Simulation summary

monoclinic ZrO2 (space group P21/c), N on O's site, charge 0, spin 1/2, on the O site with 3 Zr at a mean 2.09 Å, about C1 symmetry, nucleus: Zr with 6 O at 2.04 to 2.27 Å and 1 N at 2.20 Å, 2.2 Å from the atom with the most spin
functional: DD-PBE0 on HSE06 geometries
remark: this charge is never the stable one; the isotropic part lacks core polarization
axial ⁹¹Zr hyperfine coupling b (A∥ = a + 2b): 0.54 MHz